DFT results

At the ωB97M-V//ωB97X-D3(BJ) level, gaseous W(vinyl)Cl5 (name: pentachloro(vinyl)tungsten) (remark: not checked against measurements; far from the other functionals) shows an adiabatic electron affinity E_ea of 4.08 eV and a VDE of the anion of 4.30 eV.
At the ωB97M-V//ωB97X-D3(BJ) level, gaseous MnI(CO)5 (name: pentacarbonyliodomanganese) (remark: not checked against measurements) shows an adiabatic electron affinity E_ea of 1.41 eV.
According to r²SCAN-D4//ωB97X-D3(BJ), gaseous CN (name: cyano radical) (remark: this method's mean absolute error is over its lab check's limit) has an adiabatic electron affinity E_ea of 3.78 eV.
At the PBE0-D3(BJ)//ωB97X-D3(BJ) level, gaseous (CF3)2CHOH (name: hexafluoroisopropanol) (remark: not checked against measurements) shows an adiabatic electron affinity including structural rearrangement of the anion of 0.31 eV and an E(neutral) − E(anion) at the rearranged anion geometry of 4.39 eV.